Simulation summary

* bare θ-TaN(0001), ending in Ta, surface Ta atom (bonded to H and 3 N, and to C of the adsorbate; level with the adsorbate-free surface's top heavy atom) beside reacted HCOOH (split into CH2O (on Ta) and O (on Ta)), coverage 1.12 per nm²: r2SCAN ΔSCF on r2SCAN+rVV10 geometries (remark: its lab check passed, but had no case like this; the surface is metastable, as it has a lower form; other products may be lower) EB(Ta 4f7/2) − EB(substrate Ta 4f7/2) -0.74 eV, Ta 4f7/2 core-level shift excluding final-state screening, relative to the same line of the substrate -0.32 eV, final-state (screening) contribution to the Ta 4f7/2 binding energy shift from the substrate line -0.42 eV